Simulation summary

Compound & System & Functional & Remark & Bader charge on the attacked As atom [e] & Bader charge of the leaving selenium [e] & Bader charge of the chlorine from the molecule [e] & Bader charge of the transferred hydrogen [e] \\
\hline
non-crystalline As$_2$Se$_3$ & reaction As-Se + HCl → As-Cl + H-Se of one molecule with one As-Se bond, at one 2.4 Å bond picked as typical, with the attacked As bonded to 3 Se, and the leaving Se to 1 Se and 1 As at an angle of 97° to the bond, in the product & r2SCAN+rVV10 & a learned potential made the glass & 0.76 & 0.02 & -0.49 & -0.02 \\